Calculated properties

[DFT-r2SCAN] Ti3Cu (Pm-3n), neutral interstitial C, Ti-rich environment, 32 atoms per supercell: defect formation energy = 0.21 eV
[DFT (LDA)] BaSr2Fe2O6 (I4/mmm), (101)-oriented surface, 3.8 Å thin film (remark: not the ground state): ionisation energy = 3.79 eV
[DFT-r2SCAN] ScAsS (P4/nmm): ΔE_f = -1.53 eV atom⁻¹
[DFT (LDA)] ZrWMo2S8 (P3m1), Bi atom occupying a Zr lattice site, 1 out of 4 (remark: doubtful: it includes the strain energy of another functional's geometry): substitution energy E_sub = 5.23 eV
[r2SCAN+SOC] BaMgAuAg (R3m), neutral Ba vacancy, supercell of 32 atoms: N(E) within ~0.4 eV of E_F = 0.452 states/eV per atom
[DSH] rock-salt AgCl (Fm-3m): calculated largest eigenvalue gap in the neighborhood of the Fermi level = 3.417 eV, calculated E_gap (HOMO-LUMO) = 3.417 eV; vs lab value: band gap 3.25 eV (indirect)
[PBEsol+DMFT] Ni2Cu7 (P-62m), neutral Cu-on-Ni antisite, 27-atom cell: largest lasting magnetic moment of any d shell in the paramagnetic regime = 0.215 μ_B, largest instantaneous d-shell magnetic moment = 0.978 μ_B
[DFT-r2SCAN] Ag2CuIn4 (C2/m), (110)-oriented surface, 12.2 Å thin film: surface formation energy = 0.80 J/m2
[DFT-PBEsol] Ni6Ge2Si (P-62m), Pt substituting for Ni (13-fold site), 1 in 18: N(E) within ~0.4 eV of E_F = 0.354 states/eV per atom
[r2SCAN+D3(BJ)] ZrGeSeTe3 (Cmc2_1), nanosheet, 1 layer thick: electron affinity χ = 3.87 eV
[DFT-PBEsol] La2Ni4GeSb3 (P-4m2): N(E) within ~0.4 eV of E_F = 0.532 states/eV per atom
[DFT-HSE06] Fr2HgF2Cl2 (I4/mmm), (001)-oriented surface, 8.0 Å thin film: ionisation energy = 6.39 eV
[DFT-r2SCAN] SrIrGe3 (I4mm), (100)-oriented surface, 13.3 Å thin film: calculated band gap = 0.00 eV
[DFT-r2SCAN] SrMgAu2Zn2 (P-3m1), (11-20) surface, 6.7 Å film: vacuum work function = 3.54 eV
[DFT-HSE06] SrCaSn2Te4 (P2/m): calculated largest eigenvalue gap in the neighborhood of the Fermi level = 1.598 eV, calculated E_gap (HOMO-LUMO) = 1.598 eV
[B3LYP] CdHg2SeTe2 (Cm), neutral native Cd interstitial, supercell of 36 atoms (remark: doubtful): total spin magnetic moment of the cell = 0.000 μ_B